formula  space group  case  method  remark  result
C  Fd-3m  S on C's site next to interstitial C, charge +1, spin 1/2, about C1 symmetry, nucleus: S with 5 C at 1.65 to 1.78 Å, part of the defect, 2.79 Å from the atom with the most spin  HSE06  -  ³³S NQCC 6.00 MHz; quadrupolar asymmetry parameter η_Q 0.72; spin density integrated over the atom's Voronoi cell 0.012 electrons; net p-electron spin within the atom's projector augmented-wave sphere 0.005 electrons; d-projected spin magnetization within the atom's PAW sphere 0.006 electrons
ZnO  -  complex of S incorporated on the O sublattice and Na incorporated on the Zn sublattice (S_O–Na_Zn), charge 0, spin 1/2, about C3v symmetry, nucleus: S with 3 Zn at 2.28 Å and 1 Na at 2.60 Å, part of the defect and with the most spin  PBEsol on HSE06 geometries  this charge is never the stable one; not a gapped ground state in this method  ³³S NQCC -7.82 MHz; spin density integrated over the atom's Voronoi cell 0.299 electrons
α-quartz SiO₂  #154  complex of S incorporated on the O sublattice and Hf incorporated on the Si sublattice (S_O–Hf_Si), charge +1, spin 1/2, about C1 symmetry, nucleus: S with 1 Si at 2.13 Å and 1 Hf at 2.74 Å, part of the defect and with the most spin  r2SCAN on HSE06 geometries  -  ³³S NQCC -38.0 MHz; spin density integrated over the atom's Voronoi cell 0.852 electrons
AlN  -  complex of Ti incorporated on the Al sublattice and S incorporated on the N sublattice (Ti_Al–S_N), charge 0, spin 1, about C3v symmetry, nucleus: S with 3 Al at 2.20 Å and 1 Ti at 2.35 Å, part of the defect, 2.35 Å from the atom with the most spin  r2SCAN on HSE06 geometries  -  ³³S NQCC 2.78 MHz; spin density integrated over the atom's Voronoi cell 0.082 electrons
monoclinic HfO₂  -  complex of S incorporated on the O sublattice and Al incorporated on the Hf sublattice (S_O–Al_Hf), charge 0, spin 1/2, on the O site with 3 Hf at a mean 2.08 Å, about C1 symmetry, nucleus: S with 1 Al at 2.25 Å, 1 O at 2.28 Å and 3 Hf at 2.56 to 3.02 Å, part of the defect and with the most spin  DD-PBE0 on HSE06 geometries  this charge is never the stable one  ³³S NQCC -31.4 MHz; spin density integrated over the atom's Voronoi cell 0.475 electrons
Si  -  complex of N at an interstitial site and substitutional S (Nᵢ–S_Si), charge 0, spin 1/2, about Cs symmetry, nucleus: S with 3 Si at 2.30 to 2.34 Å, part of the defect, 2.34 Å from the atom with the most spin  PBEsol on HSE06 geometries  the cell is far too small for this state  ³³S NQCC 23.9 MHz; spin density integrated over the atom's Voronoi cell 0.037 electrons
4H-SiC  P63mc  S on C's site next to vanadium (V, which isn't a vacancy) on Si's site, 4H polytype, charge +1, spin 1, on the quasi-cubic site of C and the quasi-cubic site of Si, about C3v symmetry, nucleus: S with 3 Si at 2.18 Å and 1 V at 2.31 Å, part of the defect, 2.31 Å from the atom with the most spin  r2SCAN on HSE06 geometries  -  ³³S NQCC 7.17 MHz; spin density integrated over the atom's Voronoi cell 0.044 electrons